Computed values

[DFT (PBE)] SnSi₅Ge₅C (Pm): mean density of states in a window of roughly ±0.4 eV centred on EF = 0.120 states/eV per atom
[DFT (PBEsol)] diamond-cubic Ge (Fd-3m), Si substituting for Ge, 1 in 32: mean density of states in a window of roughly ±0.4 eV centred on EF = 0.036 states/eV per atom
[r2SCAN meta-GGA] WMoAl₁₀ (P312), Ga incorporated on the Al sublattice (site 4 of 5), 1 in every 40 substituted: mean density of states in a window of roughly ±0.4 eV centred on EF = 0.178 states/eV per atom
[TPSS] Ti₄C₃N (R3̄m), Cl incorporated on the N sublattice, 1 in every 4 substituted: mean density of states in a window of roughly ±0.4 eV centred on EF = 0.273 states/eV per atom
[DFT (PBE)] rock-salt TiC (Fm-3m): mean density of states in a window of roughly ±0.4 eV centred on EF = 0.158 states/eV per atom
[r2SCAN+SOC] La₃Ag₂Au₂Sn₄ (Imm2): mean density of states in a window of roughly ±0.4 eV centred on EF = 0.260 states/eV per atom
[r2SCAN+SOC] WMoN₂ (P3m1), C incorporated on the N sublattice (next to 1 Mo and 3 W), 1 in every 18 substituted: mean density of states in a window of roughly ±0.4 eV centred on EF = 0.627 states/eV per atom
[DFT (PBE)] PtPdGeSi (P21/m), Cu substituting for Pt, 12.5% Cu: mean density of states in a window of roughly ±0.4 eV centred on EF = 0.299 states/eV per atom
[DFT (PBEsol)] Zr₃CN₂ (P3̄m1), neutral Zr-site vacancy (site 3 of 3), 36-atom simulation cell: mean density of states in a window of roughly ±0.4 eV centred on EF = 0.245 states/eV per atom
[DFT (PBE)] HfZrCN (P3m1): mean density of states in a window of roughly ±0.4 eV centred on EF = 0.315 states/eV per atom, G_VRH = 141.6 GPa, modulus of elasticity (Hill average) = 353.3 GPa, elastic constant C11 = 454.2 GPa, elastic constant C12 = 147.7 GPa, elastic constant C13 = 91.08 GPa
[LAK] Ga₃AsSb₂ (P3m1) (remark: doubtful): mean density of states in a window of roughly ±0.4 eV centred on EF = 0.027 states/eV per atom
[DFT (PBEsol)] YCo4B (P6/mmm), Ca substituting for Y (20-fold site), 1 in 6: mean density of states in a window of roughly ±0.4 eV centred on EF = 1.135 states/eV per atom, spin polarization P close to the Fermi level = -52.92 %, total magnetization of the cell = 21.1 Bohr magnetons, maximum spin magnetic moment on a single atom = 1.605 Bohr magnetons
[r2SCAN meta-GGA] Y₂CO (R3̄m), Cl incorporated on the O sublattice, 1 in every 7 substituted (remark: doubtful: the average over energy may be far from the value at the Fermi level itself, and can even change the other way): mean density of states in a window of roughly ±0.4 eV centred on EF = 0.097 states/eV per atom
[rev-vdW-DF2] Nb3As (Pm-3n): mean density of states in a window of roughly ±0.4 eV centred on EF = 0.741 states/eV per atom
[DFT (PBEsol)] zirconium(I) chloride, isolated sheet (remark: doubtful): mean density of states in a window of roughly ±0.4 eV centred on EF = 0.242 states/eV per atom
[PBE+D3(BJ)] LaAgAl₃ (I4mm), Sn incorporated on the Al sublattice (5-fold site), 1 in every 27 substituted: mean density of states in a window of roughly ±0.4 eV centred on EF = 0.310 states/eV per atom
[LAK] W4Re3 (I4mm): mean density of states in a window of roughly ±0.4 eV centred on EF = 0.606 states/eV per atom
[rev-vdW-DF2] NbWMo₂S₈ (Pmm2) (remark: doubtful): mean density of states in a window of roughly ±0.4 eV centred on EF = 0.245 states/eV per atom
[LAK] Sn₄Si₄C₅Ge₃ (Pm), P incorporated on the C sublattice (next to 3 Si), P doping level: 20%: mean density of states in a window of roughly ±0.4 eV centred on EF = 0.204 states/eV per atom
[PBE+D3(BJ)] W₃MoS₄Te₄ (Pm), neutral S-site vacancy (site 4 of 4), 24-atom simulation cell: mean density of states in a window of roughly ±0.4 eV centred on EF = 0.376 states/eV per atom
[r2SCAN+rVV10] TiMoS₂Se₂ (P3m1), Sb incorporated on the Se sublattice (next to 3 Ti), 1 in every 8 substituted: mean density of states in a window of roughly ±0.4 eV centred on EF = 0.309 states/eV per atom
[r2SCAN+D3(BJ)] La₅Pb₃ (P6₃/mcm), Cd incorporated on the Pb sublattice, Cd doping level: 16.7%: mean density of states in a window of roughly ±0.4 eV centred on EF = 1.023 states/eV per atom
[DFT (PBE)] WMoSi₄ (P2₁/m), neutral Si-site vacancy (next to 3 Mo, 5 Si and 2 W), 24-atom simulation cell: mean density of states in a window of roughly ±0.4 eV centred on EF = 0.387 states/eV per atom
[DFT (PBE)] rock-salt tin monophosphide (Fm3̄m), neutral P-site vacancy, 32-atom simulation cell (remark: doubtful): mean density of states in a window of roughly ±0.4 eV centred on EF = 0.391 states/eV per atom